Calculated properties

formula & space group & system & functional & remark & result \\
\hline
CuAuZr$_{4}$ & I422 & - & HSE06 & - & ΔH$_{f}$ -0.20 eV atom⁻¹ \\
ordered CrSe$_{1.5}$S$_{0.5}$ & Cm & - & HSE06 & doubtful: the cells may be in different spin or electronic states, so their differences needn't come from the stated change & theoretical bandgap energy 0.00 eV \\
ordered CdSe$_{0.5}$Te$_{0.5}$ & P3m1 & - & PET-MAD-S 1.6 (machine-learned potential) & - & frequency of the lowest Γ-point optical mode (negative values denote imaginary frequencies) 16.45 cm-1 \\
MgZn2SbS4 & I-42m & - & vdW-DF3-opt1 & - & average volume per atom 22.8 A^3/atom \\
PtTa$_{2}$ & I4/mcm & - & PBEsol & - & average volume per atom 17.3 A^3/atom \\
GaIn$_{2}$AsSb$_{2}$ & P$\bar{4}$m2 & at 8 GPa & LDA & doubtful: the gap is so narrow that the bands may be crossed or inverted & theoretical bandgap energy 0.07 eV \\
Tl$_{3}$NaBr$_{4}$ & Cmmm & +3% uniaxial strain along [010] & r2SCAN & - & average volume per atom 35.5 A^3/atom \\
Be$_{2}$F$_{3}$I & Cm & - & rVV10 & - & ΔH$_{f}$ -2.59 eV atom⁻¹ \\
caesium bromide & P6$_{3}$/mmc & - & r2SCAN & - & highest Gamma-point phonon wavenumber of the calculated cell 86.08 cm-1 \\
Pt$_{3}$BaB$_{2}$ & P6/mmm & - & PET-MAD-S 1.6 (machine-learned potential) & without LO-TO splitting & highest optical phonon frequency at Γ 486 cm-1 \\
BaAuSi3 & I4mm & - & HSE06 & - & bulk modulus 82 GPa \\
ordered Mg$_{0.5}$Hg$_{0.5}$Te & I$\bar{4}$2d & - & PET-OMAD-S (machine-learned potential) & - & frequency of the lowest Γ-point optical mode (negative values denote imaginary frequencies) 12.74 cm-1 \\
Zn$_{3}$MgCsP$_{3}$ & Pmm2 & - & MACE-MPA-0 (machine-learned potential) & - & ΔH$_{f}$ -0.40 eV atom⁻¹ \\
HfZr2Se3Te3 & P31m & - & LDA & - & density of states within about 0.4 eV of the Fermi energy 0.300 states/eV per atom; ΔH$_{mix}$ relative to ZrSeTe (P3m1) and HfSeTe (P3m1) -0.110 meV/atom; highest Gamma-point phonon wavenumber of the calculated cell 235.4 cm-1 \\
AgK$_{2}$F$_{3}$ & Immm & - & r²SCAN+SOC & - & average volume per atom 17.3 A^3/atom \\
RhAg$_{2}$KF$_{6}$ & R$\bar{3}$ & - & LDA & doubtful: it includes the strain energy of another functional's geometry & ΔH$_{f}$ -1.64 eV atom⁻¹ \\